compound & symmetry & case & theory & result \\
\hline
TiNiCu2 & P21/m & (010) surface, 3.8 Å film & DFT-r2SCAN & density of states N(E) averaged over approximately E$_{F}$ ± 0.2 eV 0.633 states/eV per atom \\
Cs$_{2}$LiAgBr$_{3}$Cl & P4mm & - & DFT-HSE06 & theoretical E$_{gap}$ 3.3 eV \\